compound  functional  remark  formation energy w.r.t. HCl(g) + SiH4(g) + HI(g) + H2(g) [eV]
SiClI surface species on NiSi(010) with Ni and Si in the outermost layer (axis lengths b < a < c)  rev-vdW-DF2  this method missed its lab check  -3.07